Computed values

Fm-3m Al(100) on Pnma CaSnO3(010) / r2SCAN+rVV10 with HSE06 band edges (remark: this method failed a lab check: a barrier's change between two metals on one substrate) / n-type Schottky barrier height: 0.143 eV / p-type Schottky barrier height: 4.06 eV
P4/nmm ThOTe(001) on P42/mnm ZnF2(100) / r2SCAN+rVV10 with HSE06 band edges / Ev(film) - Ev(substrate): 4.47 eV / Ec(film) - Ec(substrate): -1.15 eV
Ta₃MoCo₂B₄ in Pmm2 / DFT (r2SCAN) / shear elastic modulus: 205 GPa / E: 500 GPa
Lu (0001) with a TaC (100) overlayer / r2SCAN+rVV10 / work of separation per unit area: 3.22 J m⁻² / shortest nearest-neighbour distance across the interface: 2.38 Å / CPD: 0.0558 eV
TiS₂ contact to monolayer PtTe₂ / r2SCAN+rVV10 with HSE06 band edges (remark: this method failed a lab check: a barrier's change between two contacts, against spectra) / n-type Schottky barrier height: 1.02 eV / p-type Schottky barrier height: -0.371 eV
In₂O₃ (110) with a TiAl (001) overlayer / r2SCAN+rVV10 (remark: this method failed a lab check: work of separation) / work of separation per unit area: 4.63 J m⁻²
TaC (100) contact to monolayer Bi₂Se₃ / r2SCAN+rVV10 (remark: the sheet didn't stay whole) / unrelaxed separation energy per unit area: 0.777 J m⁻² / interfacial separation d_int: 2.86 Å / WF of the contact: 3.63 eV / VL shift on addition of the two-dimensional layer: 0.896 eV
bilayer Sr2FeO3Br / r2SCAN+rVV10 (remark: this method failed a lab check: normal stiffness) / out-of-plane interlayer force constant per unit area: 34.3 GPa/nm